DFT results

PBEsol run on Sc2MnCuSn4 in Amm2, No. 38, constrained to the Sc2MnCuGa4 lattice finished: density of states within about 0.2 eV of the Fermi level = 0.439 states/eV per atom
BLYP run on Ba2SrIrSe6 in Fm-3m, No. 225 finished: calculated band gap = 0.00 eV
r2SCAN run on Rb2CdGeSe4 in C2, No. 5 finished: mean electron mass = 0.61 electron masses
HSE06+D3 run on C26H18Se2 in P-1, at 4 GPa finished: calculated band gap = 2.45 eV
PET-MAD-S 1.6 (machine-learned potential) run on CsRbAgBi in P21/m, No. 11 finished: bulk modulus = 15 GPa
HSE06 run on Ir3RhPt2 in P3m1 finished: volume = 14.4 Å³ per atom
HISS run on Pt3Ag5 in Cmmm finished: calculated band gap = 0.00 eV
rVV10 run on Pu2Ir in P-62m, No. 189 (remark: doubtful: it includes the strain energy of another functional's geometry) finished: energy of formation = -0.50 eV per atom
r2SCAN run on SrCa2Te3 in C2/m, No. 12, ordered, space group C2/m finished: hole mass (harmonic mean over directions) = 0.361 m_e, energy relative to the Immm order = -2.686 meV/atom
PET-MAD-S 1.6 (machine-learned potential) run on CuTi4Al5 in P4/mmm, No. 123 finished: bulk modulus = 115 GPa
PBEsol+DMFT run on Fe7Al in I4/mmm, No. 139, ε_biax = +1.2% in the (001) plane finished: largest lasting moment of a d shell in the paramagnet = 2.218 μB, largest instantaneous moment of a d shell = 2.546 μB
TM run on SrCaFeGeO6 in P4/nmm, No. 129 finished: net moment = 0.36 μB per atom
r2SCAN run on Ru2CoAl in P4/mmm, No. 123 finished: energy of formation = -0.26 eV per atom
SCAN run on CaMgZnSi2 in I-4m2, No. 119 finished: calculated band gap = 0.00 eV
rSCAN run on AgBaCoH6 in F-43m, No. 216, constrained to the NaBaCoH6 lattice finished: calculated band gap = 2.32 eV
HSE06 run on Co5PtNi2 in I4/mmm, No. 139 (remark: doubtful: the run may have ended in a false, metastable or unconverged electronic or spin state) finished: volume = 12.3 Å³ per atom